When rhombohedral Cs₂ZnS₂O₆ (No. 166) is calculated with PBEsol, the energy of formation is -1.61 eV per atom.
When cubic LiPtGa₂ (No. 225) is calculated with SevenNet-0 (machine-learned potential), the energy of formation is -0.62 eV per atom.
We ran PBE on trigonal MgZn₂O₃ (No. 156) (33% unlike-species pairs, P3m1 ordering) (remark: doubtful: it includes the strain energy of another functional's geometry) and found that its energy of formation is -1.81 eV per atom.
We ran r2SCAN on tetragonal Ge₂HfSnO₆ (No. 123) (remark: doubtful: it includes the strain energy of another functional's geometry) and found that its energy of formation is -1.73 eV per atom.
When tetragonal PbSc₂HfO₆ (No. 123) is calculated with PBEsol, the energy of formation is -2.60 eV per atom.
When rhombohedral ScNbCo₂Bi₂ (No. 160) is calculated with LDA, the energy of formation is -0.40 eV per atom.
We ran PBEsol on hexagonal AuAg₃In₂ (No. 187) and found that its energy of formation is -0.08 eV per atom.
We ran revPBE on tetragonal Ga₂AlP₃ (No. 119) and found that its energy of formation is -0.49 eV per atom.